Within the study of adsorption in HSE06+D4 (starting from r2SCAN+rVV10's structures), the Ag₂HgGeSe₄ (001) surface [I4̄2m] is found to have an adsorption energy E_ads of CO calculated using HSE06 with the D4 dispersion correction of -0.23 eV.
Within the study of adsorption in HSE06+D4 (starting from r2SCAN's structures), the (001) surface of HfPt2Ag [Pmmn] is found to have an adsorption energy E_ads of CO calculated using HSE06 with the D4 dispersion correction of -1.08 eV.
Within the study of adsorption in HSE06+D4 (starting from r2SCAN's structures), the (010) surface of AgMg2InS4 [Pmn21] (slab: large) is found to have an adsorption energy E_ads of CO calculated using HSE06 with the D4 dispersion correction of -0.42 eV.
The (311) surface of Y3Pt5Cu2 [P4/mbm] was studied in the study of adsorption in HSE06+D4 (starting from r2SCAN's structures), where its adsorption energy E_ads of CO calculated using HSE06 with the D4 dispersion correction equals -1.93 eV.